| crystal | case | functional | remark | E_act vs. separately adsorbed reactants [eV] |
|---|---|---|---|---|
| the reaction Rh(cod)(Cp)* + O* → Rh(cyclo[CH2CH2CHCHCH2CHCHCH])(Cp)* + OH* on Rh(111) precovered with 7.6 O per nm² | 1.57 nm² cell, cod: 1,5-cyclooctadiene | optB88-vdW//rev-vdW-DF2 | the same calculation in rev-vdW-DF2 missed its lab check on clean surfaces' barriers; the layer rearranges into a higher form than its reference, and a lower one may exist; the search may have missed a lower arrangement of the layer | 0.77 |
| step in which adsorbed MoOCl4 and adsorbed B react to give adsorbed MoOCl3 and adsorbed BCl on Mo(321) | - | optB88-vdW//rev-vdW-DF2 | the same calculation in rev-vdW-DF2 missed its lab check; a much lower path may exist; only an estimate, as no saddle converged; further bonds break past the saddle | 1.66 |